perovskite BaZrO<sub>3</sub> with 1 Ba replaced by Ca in a supercell of 8 formula units, stress-free, space group Pm
functional: r2SCAN+rVV10
remark: not checked against measurements
normalized projection of the VBM onto O atoms: 0.99
zirconium character of the conduction-band-edge states: 0.87
oxygen character of the conduction-band-edge states: 0.06
barium character of the conduction-band-edge states: 0.05

clean W(110), one impact of a neutral 25 eV Ar atom, incident along the normal, aimed at a point 0.1 Å from the middle of the widest gap between the top atoms, on a line that passes 1.57 Å from W at the top and 1.73 Å from W at the top, slab at 0 K, depths below the host's highest atom, negative above it
functional: r2SCAN molecular dynamics
remark: one trajectory, not a mean
distance from the impinging particle to its closest neighbor after 1.2 fs of simulation time: 4.27 Å
distance from the impinging particle to its closest neighbor after 7.1 fs of simulation time: 3.67 Å
distance from the impinging particle to its closest neighbor after 13 fs of simulation time: 3.10 Å
distance from the impinging particle to its closest neighbor after 19.1 fs of simulation time: 2.56 Å
distance from the impinging particle to its closest neighbor after 25.4 fs of simulation time: 2.09 Å
distance from the impinging particle to its closest neighbor after 33 fs of simulation time: 1.81 Å

TaBr<sub>5</sub> adsorbed on hydroxylated α-cristobalite SiO<sub>2</sub>(101) with 4.9 single Si–OH groups per nm², coverage 0.61 per nm², intact
functional: ωB97M-V//r2SCAN+rVV10
remark: the same calculation in r2SCAN+rVV10 missed its lab check
binding energy to the surface (negative if bound): -1.19 eV

Al<sub>2</sub>O<sub>3</sub>/Si(001) interface with a nearby oxygen vacancy, 1.4 Å into the amorphous Al2O3 from interface 1, the upper (001) face of Si against Al2O3, at a site bonded to 2 Al + 1 Si, Fermi level at the VBM of Si, against O2 molecules
functional: DFT-HSE06
remark: one site in one model; a lower structure may be missing; not checked against measurements
E<sub>f</sub> (q = +2): 4.81 eV